Computed values

Q: What does PBEsol on HSE06 geometries give for Hf at an interstitial site in diamond cubic Si (charge +2, spin 1, about C3v symmetry, nucleus: Si with 4 Si at 2.33 to 2.36 Å, 4.85 Å from the atom with the most spin, mean of 3 alike) (remark: the ground state is unsure)?
A: The local spin population from Voronoi analysis is 0.014 electrons.

Q: What does r2SCAN on HSE06 geometries give for Cl on the C site in 3C-SiC (3C polytype, charge +2, spin 1/2, about Td symmetry, nucleus: Si with 4 C at 1.87 to 1.90 Å, 3.13 Å from the atom with the most spin, mean of 12 alike) (remark: the cell is far too small for this state)?
A: The local spin population from Voronoi analysis is 0.010 electrons.